First-principles data

Hf₂ZrNiPd₃As₄ (Pm, no. 6)
functional: r²SCAN
electronic density of states at the Fermi level N(E_F): 0.089 per eV per atom

NaTiBr₄ (P2/m, no. 10)
functional: r²SCAN+U+rVV10
effective mass of electrons in the layer plane: 12 m₀
m_e* (DOS): 12 m₀
effective density of states in the conduction band at 300 K: 1.1e+21 per cm³
energy separation to the next conduction band of the same spin: 0.00 eV
E_CBM(opposite spin) − E_CBM: 0.61 eV
valence-band hole effective mass: 4.5 m₀